Simulation summary

Q: What does r2SCAN+rVV10 give for anatase TiO2:La,F (1 La replacing Ti, 1 F replacing O, 16-formula-unit cell) (Pm-symmetry configuration, lowest in energy of those found, stress σ = 0) (remark: not checked against measurements)?
A: The O weight at the valence band maximum (VBM) is 0.93, the Ti weight at the valence band maximum (VBM) is 0.05 and the CBM Ti fraction is 0.98.

Task: estimate the r2SCAN+rVV10 result for the perovskite compound NdGaO3 (Pnma, fully optimized at zero pressure) (remark: not checked against measurements; 4f levels left out).
Answer: O weight at the valence band maximum (VBM) 0.93, Nd weight at the valence band maximum (VBM) 0.06, CBM Ga fraction 0.70 and CBM O fraction 0.26

Q: What does r2SCAN+rVV10 give for anatase TiO2 with 4 La for Ti and 2 O vacancies in 8 formula units (lowest arrangement found, stress-free, space group P21/c) (remark: not checked against measurements; the anatase cell is probably only metastable; the anatase cell is partly reconstructed)?
A: The O weight at the valence band maximum (VBM) is 0.96, the CBM Ti fraction is 0.83, the CBM La fraction is 0.09 and the CBM O fraction is 0.08.

Task: estimate the r2SCAN+rVV10 result for TiO2 (structure type: anatase) ((101) epilayer with -3% biaxial strain, sp. gr. C2/m) (remark: not checked against measurements).
Answer: O weight at the valence band maximum (VBM) 0.97 and CBM Ti fraction 0.97

Q: What does r2SCAN+rVV10 give for anatase (TiO2)_8 containing 6 substitutional Zr at Ti positions (single SQS, zero stress, space group P-1) (remark: not checked against measurements)?
A: The O weight at the valence band maximum (VBM) is 0.98, the CBM Ti fraction is 0.79 and the CBM Zr fraction is 0.18.

Task: estimate the r2SCAN+rVV10 result for rutile TiO2 with 1 Sc for Ti and 1 interstitial Li in 8 formula units (lowest arrangement found, stress-free, space group P1) (remark: not checked against measurements).
Answer: O weight at the valence band maximum (VBM) 0.97 and CBM Ti fraction 0.95

Task: estimate the r2SCAN+rVV10 result for rocksalt MgO (R-3m phase under (111) epitaxial strain to match VN) (remark: not checked against measurements).
Answer: O weight at the valence band maximum (VBM) 0.98, CBM O fraction 0.51 and CBM Mg fraction 0.49

Q: What does r2SCAN+rVV10 give for a rutile-type TiO2–SiO2 superlattice with (110) interfaces (2 and 2 cation planes in turn, stress-free, space group Pmma) (remark: not checked against measurements)?
A: The O weight at the valence band maximum (VBM) is 0.99, the CBM Ti fraction is 0.92 and the CBM O fraction is 0.07.

Q: What does r2SCAN+rVV10 give for the perovskite compound SrSnO3 (Pnma, fully optimized at zero pressure) (remark: not checked against measurements)?
A: The O weight at the valence band maximum (VBM) is 0.95, the CBM O fraction is 0.49 and the CBM Sn fraction is 0.46.

Task: estimate the r2SCAN+rVV10 result for a (110) superlattice of rutile TiO2 and HfO2 (1 and 3 cation planes in turn, stress-free, space group Pm) (remark: not checked against measurements).
Answer: O weight at the valence band maximum (VBM) 0.99, CBM Ti fraction 0.90 and CBM O fraction 0.08

Task: estimate the r2SCAN+rVV10 result for the layered Ruddlesden-Popper perovskite Ba4Zr3O10 (sp. gr. I4/mmm, zero applied stress) (remark: not checked against measurements).
Answer: O weight at the valence band maximum (VBM) 0.99, CBM Zr fraction 0.89 and CBM Ba fraction 0.07

Task: estimate the r2SCAN+rVV10 result for rutile-phase TiO2 containing 1 Ba in place of Ti and 1 vacant O site per 12 formula units (minimum-energy configuration among those examined, symmetry P1, at zero applied stress) (remark: not checked against measurements; the rutile cell is probably only metastable; the rutile cell is partly reconstructed; the rutile cell can't hold a distortion that may lower it).
Answer: O weight at the valence band maximum (VBM) 0.96, CBM Ti fraction 0.94 and CBM O fraction 0.06